| formula | case | functional | remark | energy relative to the average of the two neighboring charge states (positive if this form is never stable) [eV] |
|---|---|---|---|---|
| low-density amorphous structure of InGaZnO4 at 4.75 grams per cubic centimetre | O vacancy holding two H (charge +1; as two H on metals; the missing O was bonded to 1 In and 3 Zn; nearest metals Zn at 1.8 Å, In at 2.0 Å, Zn at 2.1 Å, Zn at 3.0 Å and Zn at 3.1 Å) | HSE06 hybrid DFT | not checked against measurements; a learned potential made the glass; the structure isn't a minimum in HSE06 | 1.96 |
| Ga-Zn-O in the amorphous phase (Ga:Zn at. ratio 1:1) | O vacancy (charge +1; the missing O was bonded to 3 Ga; nearest metals Ga at 1.9 Å, Ga at 2.3 Å, Zn at 2.8 Å, Ga at 3.0 Å and Zn at 3.4 Å) | HSE06 hybrid DFT | not checked against measurements; a learned potential made the glass | 1.29 |
| Ga-Zn-O in the amorphous phase (Ga:Zn at. ratio 5:1) | O vacancy holding one H (charge 0; as H on metal; the missing O was bonded to 3 Ga; nearest metals Ga at 1.8 Å, Ga at 1.9 Å, Ga at 2.8 Å, Ga at 2.9 Å and Zn at 3.4 Å) | HSE06 hybrid DFT | not checked against measurements; a learned potential made the glass; the structure isn't a minimum in HSE06 | 1.78 |
| amorphous In-Ga-Zn oxide (In:Ga:Zn = 1:1:2) | O vacancy (charge +1; the missing O was bonded to 1 In, 1 Ga and 2 Zn; nearest metals In at 1.8 Å, Zn at 2.4 Å, Zn at 2.4 Å, Ga at 2.7 Å and Zn at 3.4 Å) | HSE06 hybrid DFT | not checked against measurements; a learned potential made the glass | 0.92 |